Computed values

Fe8Ge (R-3) by DFT-r2SCAN -> ρ_calc 8.08 g/cc, energy relative to competing phases -3 meV per atom, cohesive energy of the solid 4.63 eV/atom, Fermi-level density of states 0.43 per eV per atom